Computed values

compound  space group  system  theory  calculated largest gap near E$_F$ [eV]  calculated energy separation between the highest filled and lowest empty states [eV]  experimental value
BeSe  P-3m1  As substituting for Se, 1 in 18  DD-r2SCANH  3.655  0.000  undoped BeSe (F-43m): band gap = 4.0 eV
AgAu$_2$CsSe$_2$  C2/m  K replacing Cs, 1 in 6  N12-SX  2.126  2.126  -